First-principles data

Q: What does r2SCAN give for Ni$_3$PdPt (space group C2/m)?
A: The N(E$_F$) including spin-orbit coupling is 0.94 per eV per atom.

Q: What does r2SCAN give for Sc$_6$BiSb$_2$As$_3$ (space group C2/m)?
A: The N(E$_F$) including spin-orbit coupling is 0.16 per eV per atom.

Q: What does r2SCAN give for Li$_4$Hg$_3$Bi (space group I4/mmm)?
A: The N(E$_F$) including spin-orbit coupling is 0.32 per eV per atom.

Task: estimate the r2SCAN result for LaCo$_4$Sb$_{12}$ (space group Im-3).
Answer: N(E$_F$) including spin-orbit coupling 0.38 per eV per atom

Q: What does r2SCAN give for BaSr$_2$Sn$_6$ (space group P6/mmm)?
A: The N(E$_F$) including spin-orbit coupling is 0.41 per eV per atom.

Task: estimate the r2SCAN result for BaRhIrZn (space group R3m).
Answer: N(E$_F$) including spin-orbit coupling 0.77 per eV per atom

Q: What does r2SCAN give for NdGdOs$_2$P$_2$O$_2$ (space group P4mm)?
A: The N(E$_F$) including spin-orbit coupling is 0.20 per eV per atom.

Q: What does r2SCAN give for Ti$_4$TaAl$_5$ (space group P4/mmm)?
A: The N(E$_F$) including spin-orbit coupling is 0.70 per eV per atom and the atomisation energy per atom including spin-orbit effects is 4.82 eV per atom.

Q: What does r2SCAN give for La$_6$Cu$_2$Au (space group Immm)?
A: The N(E$_F$) including spin-orbit coupling is 1.02 per eV per atom.

Task: estimate the r2SCAN result for Y$_4$RhPt$_3$ (space group Pmm2).
Answer: N(E$_F$) including spin-orbit coupling 0.68 per eV per atom and atomisation energy per atom including spin-orbit effects 5.81 eV per atom

Task: estimate the r2SCAN result for Ba$_2$MgPd$_4$Sn$_3$ (space group P-4m2).
Answer: N(E$_F$) including spin-orbit coupling 0.60 per eV per atom

Q: What does r2SCAN give for Sc2Pt4GaAl (space group P4/mmm)?
A: The N(E$_F$) including spin-orbit coupling is 0.43 per eV per atom.

Q: What does r2SCAN give for BiMgTeO6 (space group P-31c)?
A: The N(E$_F$) including spin-orbit coupling is 0.25 per eV per atom.

Q: What does r2SCAN give for PtAu$_3$ (space group R-3m)?
A: The N(E$_F$) including spin-orbit coupling is 0.39 per eV per atom.

Q: What does r2SCAN give for PdPt$_2$Se$_4$ (space group Fd-3m)?
A: The N(E$_F$) including spin-orbit coupling is 0.17 per eV per atom.

Q: What does r2SCAN give for CrMnPtGa (space group F-43m)?
A: The N(E$_F$) including spin-orbit coupling is 0.70 per eV per atom.

Q: What does r2SCAN give for CaPt$_2$Si$_2$ (space group I4/mmm)?
A: The N(E$_F$) including spin-orbit coupling is 0.48 per eV per atom and the atomisation energy per atom including spin-orbit effects is 5.28 eV per atom.

Q: What does r2SCAN give for Sr$_2$AuSn$_3$ (space group Cm)?
A: The N(E$_F$) including spin-orbit coupling is 0.51 per eV per atom.

Q: What does r2SCAN give for ZrWAl (space group Imma)?
A: The N(E$_F$) including spin-orbit coupling is 0.79 per eV per atom and the atomisation energy per atom including spin-orbit effects is 5.88 eV per atom.

Task: estimate the r2SCAN result for Ti$_3$SnB (space group Pm-3m).
Answer: N(E$_F$) including spin-orbit coupling 0.64 per eV per atom

Task: estimate the r2SCAN result for NiPtAu$_2$ (space group R3m).
Answer: N(E$_F$) including spin-orbit coupling 0.47 per eV per atom

Q: What does r2SCAN give for ScRhIrGa (space group F-43m)?
A: The N(E$_F$) including spin-orbit coupling is 0.11 per eV per atom.

Q: What does r2SCAN give for Ba$_2$PtAg$_3$Sn$_4$ (space group P-4m2)?
A: The N(E$_F$) including spin-orbit coupling is 0.49 per eV per atom.

Task: estimate the r2SCAN result for La$_2$NiAu$_3$Ga$_4$ (space group P-4m2).
Answer: N(E$_F$) including spin-orbit coupling 0.54 per eV per atom